With DFT-r2SCAN, we obtain for F replacing N (site 1 of 3) in Ti₆CN₅ in P1̄, no. 2 (1 in 10) a ΔE_sub of -0.2 eV.
Calculations on P replacing S (site 2 of 2) in WSeS in P6̄m2, no. 187 (1 in 12) with DFT (LDA) (remark: doubtful: it includes the strain energy of another functional's geometry) yield a ΔE_sub of 1.8 eV.
With PET-MAD-S 1.6+D3(BJ) (machine-learned potential), we obtain for Sb substituting for S in a sheet of WS2 (under -2% of biaxial strain in its plane, 1 in 24) a ΔE_sub of 2.0 eV.
With PET-OMat-S (machine-learned potential), we obtain for Bi substituting for Si (site 2 of 2) in HfSnSi2O8 in I-4m2 (1 in 6) a ΔE_sub of 8.8 eV.
With PET-OMat-S (machine-learned potential), we obtain for Hf replacing Ti (next to 4 Mo and 6 Si) in NbMoTi₂Si₄ in Pmm2, no. 25 (1 in 8) a ΔE_sub of 0.3 eV.
With RPBE, we obtain for Zn replacing In in InGa₂N₃ in P6₃mc, no. 186 (1 in 6) (remark: doubtful: it includes the strain energy of another functional's geometry) a ΔE_sub of 0.2 eV.
With DFT-PBE, we obtain for In replacing Si in Li₂Si in R3̄m, no. 166 (1 in 8) (remark: doubtful: it includes the strain energy of another functional's geometry) a ΔE_sub of 0.4 eV.
Calculations on Zn replacing Mg (next to 3 Ge and 9 Mg) in Mg₅Ge in R32, no. 155 (1 in 20) with DFT-PBE (remark: doubtful) yield a ΔE_sub of -0.1 eV.
With PET-OMat-S (machine-learned potential), we obtain for Ag replacing Pb (site 1 of 3) in PbGe in P3m1, no. 156 (1 in 12) a ΔE_sub of 0.6 eV.
With DFT-PBE, we obtain for Ge replacing Al in InAlS₃ in R32, no. 155 (1 in 6) (remark: doubtful: it includes the strain energy of another functional's geometry) a ΔE_sub of 2.5 eV.
Calculations on In replacing Si in orthorhombic SiS₂ (1 in 16) with DFT (LDA) (remark: doubtful: it includes the strain energy of another functional's geometry) yield a ΔE_sub of 2.0 eV.
With vdW-DF-cx, we obtain for Bi replacing Te (next to 3 Sb) in GeSb₂Te₄ in R3m, no. 160 (1 in 16) (remark: doubtful: it includes the strain energy of another functional's geometry) a ΔE_sub of 0.2 eV.
Calculations on C replacing N (next to 1 Al and 3 In) in InAl₂N₃ in P6₃mc, no. 186 (1 in 18) with MACE-MPA-0 (machine-learned potential) yield a ΔE_sub of 2.8 eV.
Calculations on F substituting for O (site 1 of 2) in Ti3O in P-31c (1 in 12) with r2SCAN+rVV10 yield a ΔE_sub of 2.1 eV.
Calculations on Cl replacing Te (site 2 of 6) in a sheet of BiSb₃Te₆ (1 in 12) with DFT-r2SCAN (remark: doubtful: it includes the strain energy of another functional's geometry) yield a ΔE_sub of -0.1 eV.
With DFT-PBEsol, we obtain for B replacing C in Si₅C in I4̄m2, no. 119 (1 in 5) a ΔE_sub of -0.7 eV.
Calculations on Sn replacing In in chalcopyrite CuInSe₂ (1 in 8) with PET-MAD-S 1.6 (machine-learned potential) yield a ΔE_sub of 1.2 eV.
Calculations on Y replacing Zr (site 3 of 3) in Hf₃Zr₂Sn in Pmm2, no. 25 (1 in 8) with vdW-DF-cx (remark: doubtful: it includes the strain energy of another functional's geometry) yield a ΔE_sub of 0.5 eV.
With DFT-PBE, we obtain for Ni replacing Li in antifluorite Li₂S in Fm3̄m, no. 225 (1 in 32) a ΔE_sub of 2.8 eV.
With rSCAN, we obtain for Nb substituting for Ta in C15 TaCo2 in Fd-3m (1 in 8) (remark: doubtful: it includes the strain energy of another functional's geometry) a ΔE_sub of 0.1 eV.
Calculations on Lu substituting for Hf in 1T-HfS2 in P-3m1 (under +3% of biaxial strain in the (0001) plane, 1 in 9) with PBE+D3(BJ) yield a ΔE_sub of 0.2 eV.
With PBE+D3(BJ), we obtain for Cl substituting for Se (site 7 of 7) in Mo4SSe7 in P3m1 (1 in 21) a ΔE_sub of 0.6 eV.
Calculations on Ge replacing Sc in ScGa₂AlN₄ in P4̄2m, no. 111 (1 in 4) with DFT (LDA) yield a ΔE_sub of 3.7 eV.
Calculations on vanadium replacing Mo in cubic MoO₃ (1 in 8) with DFT-PBEsol yield a ΔE_sub of 1.0 eV.